{"compound": "orthorhombic Mn2Cu2Sn3", "space_group": "Pnma", "system": "(1 0 0) slab", "method": "DFT (r2SCAN)", "vacuum work function [eV]": 4.53}
{"compound": "orthorhombic W4CoNiB4", "space_group": "Pmmm", "system": "(2 1 1) slab, NSP calculation", "method": "DFT (r2SCAN)", "vacuum work function [eV]": 5.01}
{"compound": "cubic MgRhSb", "space_group": "F-43m", "system": "(1 1 0) slab", "method": "r²SCAN+rVV10", "vacuum work function [eV]": 4.22}
{"compound": "NaLuPt6Au2B2", "space_group": "P6/mmm", "system": "(10-12) surface", "method": "DFT (r2SCAN)", "vacuum work function [eV]": 4.63}
{"compound": "orthorhombic AcTe3", "space_group": "Cmcm", "system": "(0 1 0) slab", "method": "vdW-DF-cx", "vacuum work function [eV]": 5.28}
{"compound": "tetragonal TaNi4IrBi2", "space_group": "P4/mmm", "system": "(0 0 1) slab, NSP calculation", "method": "DFT (r2SCAN)", "vacuum work function [eV]": 4.29}
{"compound": "cubic CaRuGe3", "space_group": "Pm-3n", "system": "(2 1 1) slab", "method": "DFT (r2SCAN)", "vacuum work function [eV]": 3.93}
{"compound": "orthorhombic Y4Hf4N9", "space_group": "Immm", "system": "(1 0 3) slab", "method": "DFT (r2SCAN)", "vacuum work function [eV]": 2.04}
{"compound": "WB", "space_group": "Pnma", "system": "(210) surface", "method": "DFT (r2SCAN)", "vacuum work function [eV]": 4.81}
{"compound": "Pt2GaO6", "space_group": "P42/mnm", "system": "(110) surface", "method": "DFT (r2SCAN)", "vacuum work function [eV]": 6.86}
{"compound": "tetragonal Ni4Pd2In2N", "space_group": "P4/mmm", "system": "(1 1 1) slab, NSP calculation", "method": "DFT (r2SCAN)", "vacuum work function [eV]": 4.63}
{"compound": "NiAs-type PtBi", "system": "(21-30) slab", "method": "r²SCAN+rVV10", "vacuum work function [eV]": 4.37}